First-principles data

Si19Te8 (space group R3c) | r²SCAN | electron mass (in the ab plane) 0.26 m_e | electron mass (along c) 0.32 m_e
β-Ca2SiO4 (space group P21/c) | r²SCAN | electron mass (at 15° from the normal to the ab plane) 0.50 m_e | electron mass (at 15° from a) 0.55 m_e | electron mass (along b) 0.56 m_e
C4H14F5InN2 (space group Ibam) | r2SCAN+rVV10 | electron mass (along c) 0.73 m_e | electron mass (along b) 1.6 m_e | electron mass (along a) 3.5 m_e
monoclinic Cd₂Sn₂AsP₃ (space group C2) | r2SCAN+rVV10 | electron mass (normal to the bc plane) 0.060 m_e | electron mass (along b) 0.067 m_e | electron mass (along c) 0.070 m_e